Simulation summary

Q: What does r²SCAN give for an In atom (with a share of the trapped electrons; neighbours O at 2.13 and 2.27 Å; H at 2.34 Å; nearest metal Zn at 2.58 Å; 2.34 Å from the defect) at an O vacancy holding one H (charge -1; as H on metal; the missing O was bonded to 2 In and 2 Zn; nearest metals Zn at 1.7 Å, Zn at 1.9 Å, In at 2.7 Å, In at 2.7 Å and Ga at 3.2 Å) in amorphous InGaZnO4 (cooled at 270 K/ps) (remark: not checked against measurements; a learned potential made the glass; metals trap two of the electrons, and in HSE06 such forms are almost never as stable as charge +1; includes a lasting rearrangement of the glass; without the cell's charged background, about 0.2 eV higher per unit of positive charge; with the core hole its sign may differ)?
A: The initial-state In 1s binding-energy shift (relative to its element's mean in the defect-free film) is 0.73 eV and the initial-state In 1s binding-energy shift (relative to the same atom without the defect) is 0.78 eV.